Within G0W0@r2SCAN, with spin-orbit coupling where it matters, at 300 K, orthorhombic calcium titanium oxide is found to have a density-of-states mass of the electrons by G0W0 of 1.29 mₑ.
Ca₁₀InNb₅O₂₄ (P1, #1) was studied in G0W0@r2SCAN, with spin-orbit coupling where it matters, at 300 K, where its density-of-states mass of the electrons by G0W0 equals 3.71 mₑ.
ordered CdTe₀.₂₅Se₀.₇₅ (Pmm2, #25) was studied in G0W0@r2SCAN, with spin-orbit coupling where it matters, at 300 K, where its density-of-states mass of the electrons by G0W0 equals 0.11 mₑ.
silver metagermanate (P2₁2₁2₁, #19) was studied in G0W0@r2SCAN, with spin-orbit coupling where it matters, at 300 K, where its density-of-states mass of the electrons by G0W0 equals 0.39 mₑ.
Within G0W0@r2SCAN, with spin-orbit coupling where it matters, at 300 K, AgZn₂InTe₄ (I4̄2m, #121) is found to have a density-of-states mass of the electrons by G0W0 of 0.10 mₑ.
Within G0W0@r2SCAN, with spin-orbit coupling where it matters, at 300 K, silver metasilicate (P2₁2₁2₁, #19) is found to have a density-of-states mass of the electrons by G0W0 of 0.48 mₑ.
Within G0W0@r2SCAN, with spin-orbit coupling where it matters, at 300 K, zinc-blende BeSe (F-43m) (start: r²SCAN, carriers: electrons) is found to have a density-of-states mass of the electrons by G0W0 of 0.81 mₑ.
Within G0W0@r2SCAN, with spin-orbit coupling where it matters, at 300 K, Ag₂ZnSnTe₄ (I4̄, #82) is found to have a density-of-states mass of the electrons by G0W0 of 0.08 mₑ.
Within G0W0@r2SCAN, with spin-orbit coupling where it matters, at 300 K, TaVO₅ (Pnma, #62) is found to have a density-of-states mass of the electrons by G0W0 of 0.81 mₑ.
Within G0W0@r2SCAN, with spin-orbit coupling where it matters, at 300 K, Ag₂HgGeSeS₃ (Cm, #8) is found to have a density-of-states mass of the electrons by G0W0 of 0.13 mₑ.
Within G0W0@r2SCAN, with spin-orbit coupling where it matters, at 300 K, rock-salt lead(II) telluride (Fm3̄m, #225) is found to have a density-of-states mass of the electrons by G0W0 of 0.17 mₑ.